First-principles data

Within ωB97X-D3(BJ), gas-phase PH$_3$ activation by RhCl(CO) through oxidative addition to yield RhH(PH$_2$)Cl(CO) is found to have a Hirshfeld partial charge on Rh in the reaction product of 0.31 e.